At the revTPSS level, Y5Pb3 (P63/mcm) shows a net magnetization of 0.00 Bohr magnetons per atom. According to r2SCAN, Nb2Ni21B6 (Fm-3m, #225) (without spin polarization) has a ρ_calc of 8.68 g/cm^3, a cohesive energy of 5.40 eV/atom and a density of states at the Fermi energy of 0.635 per eV per atom. According to r²SCAN+rVV10, MoTeSe (Pnma, #62) has a ρ_calc of 7.13 g/cm^3, an E_compound − E_competing phases of 15 meV/atom and a cohesive energy of 4.25 eV/atom. At the r2SCAN level, Mn6BP (C2, #5) shows a rigidity modulus of 88 GPa and an E-modulus of 203 GPa. According to r2SCAN, Sc2Al (P6_3/mmc, #194) has a mean atomic volume of 21.3 Å³ per atom. At the r2SCAN level, AuAl (Pnma, #62) shows an E_form of the lowest-energy stoichiometric antisite pair of 1.50 eV. According to r²SCAN, against HSE06's band edges, the Sn_Zr defect in cubic ZrW2O8 (P2_13, #198) has a donor transition level below the conduction band minimum of 4.06 eV, an acceptor ionization energy of 4.47 eV and a depth of the defect's deepest level from the nearer band edge of 1.12 eV. At the r²SCAN+rVV10 level, a (010)-oriented surface of KCuZrS3 (Cmcm, #63) shows an ionization potential (IP) of 2.16 eV. At the r²SCAN+rVV10, against HSE06's band edges level, the Bi_Te defect in Cd4TeSe3 (Pmm2, #25) shows an acceptor ionization energy of 1.03 eV, a photon energy ħω_max at the maximum of the defect emission band of 0.02 eV and a classical capture barrier of 0.00 eV. According to r2SCAN, Ge3N4 (P31c, #159) has a net magnetization of 0.00 Bohr magnetons per atom. At the r²SCANh level, Cs4MnF6 (R-3c, #167) shows a mean atomic volume of 22.8 Å³ per atom. At the r²SCAN+rVV10 level, the (31-1) surface of YSb15Br48 (Cm) shows an E_surf of 0.17 J/m2. According to HSE06, Mg2Al2Po5 (P-3m1, #164) has a calculated energy gap of 0.24 eV. According to r²SCAN+rVV10, a (2-1-16)-oriented surface of Zr2Te3 (R-3, #148) has a work function φ of 4.06 eV. According to HSE06 with spin-orbit coupling where it matters, averaged at 300 K, over all directions, Ga3AlP4 (I-42m, #121) has an average hole effective mass (HSE06) of 0.56 m0. At the r2SCAN level, a (211)-oriented surface of Tm3CdN (Pm-3m, #221) shows a work function φ of 3.17 eV. At the r2SCAN level, HgZnO2 (C2/c, #15) shows a compression modulus of 46 GPa. According to r2SCAN, rock-salt LiCl (Fm-3m) has a compression modulus of 35 GPa. Experiment gives it a bulk modulus of 31.53 GPa (rock salt, single crystal, from stiffness constants). According to r2SCAN, Ni3Bi2Sb (Cmcm, #63) (remark: with spin-orbit coupling) has an E_compound − E_competing phases of 67 meV/atom. According to r²SCAN+rVV10, MgNi2 (Fd-3m, #227) has a calculated energy gap of 0.00 eV. At the r2SCAN level, Hf2Re3Mn (P6_3/mmc, #194) shows a net magnetization of 0.00 Bohr magnetons per atom. At the r²SCAN+rVV10 level, RhSbSe (P2_13, #198) shows a mean atomic volume of 19.9 Å³ per atom. According to DD-r²SCANH with spin-orbit coupling, Ga2Se5 (C2/m) has an excess of the smallest direct bandgap over the fundamental bandgap at the DD-r2SCANH level of 0.33 eV. At the r²SCANh level, the neutral V_I defect in Rb4AuI3 (Cmmm, #65) shows a change in net spin moment caused by a single vacancy of 1 μB. According to HSE06, CaNb2O6 (Pmma, #51) has a calculated energy gap of 3.70 eV. According to NEVPT2, corundum-type Ga2O3 has a ⁴A2→⁴T2 transition energy of Cr³⁺ of 2.155 eV and an energy of the ⁴T1(F) ligand-field band of trivalent chromium of 3.18 eV. At the r2SCAN level, a (103)-oriented surface of La2Ni4GeP3 (P4mm, #99) (without spin polarization) shows an E_surf of 0.94 J/m2. At the HSE06 level, 2H-MoS2 (P63/mmc) shows a calculated direct band gap of 2.08 eV and a calculated band gap including spin-orbit coupling of 1.45 eV. At the r²SCAN+rVV10 level, CsCuZrS3 (Cmcm, #63) shows a compression modulus of 47 GPa. According to r2SCAN, a (112)-oriented surface of ZnInGeAs3 (Cm, #8) has an E_surf of 0.64 J/m2. According to RPA, on RPBE's structures, a (0001)-oriented surface of Ba3Ir2O9 (R-3m, #166) (sites: 1) has a CH3 adsorption energy (RPA) of 0.02 eV. At the r²SCAN+rVV10 level, Ag2PbSe2S (Cmc2_1, #36) shows a ΔE_f of -0.13 eV/atom.